Computed values

unsupported (010) nanosheet comprising 6 cationic layers of orthorhombic Pca21-HfO$_{2}$, polar axis: c, adsorbate: O as peroxide, atoms added per face per cell: 2, cell area: 26 Å² by r²SCAN+rVV10 (remark: not checked against measurements) => surface energy (mean of both faces, relative to the crystal and free O2 at 0 K) 2.36 J m-2, E$_{form}$ from bulk monoclinic P21/c and free molecular O$_{2}$ at 0 K 691.7 meV per cation, polymorph energy of the bulk from which the slab was cut, measured from the monoclinic (P21/c) bulk 44.8 meV per cation, peroxide formation energy per added O, referenced to the clean slab and O$_{2}$ (negative = exothermic) 0.027 eV, magnitude of the vacuum-level offset between the two faces 1.30 eV, ionisation potential shift relative to the clean slab (measured from the bulk valence band maximum, averaged over the two faces) 1.05 eV